DFT results

compound & symmetry & method & result \\
\hline
K2CuAuCl6 & P21/c & DFT-HSE06 & calculated direct gap E$_g$^dir 0.78 eV \\
CaCO3 & P212121 & DFT-HSE06 & calculated energy gap 7.14 eV \\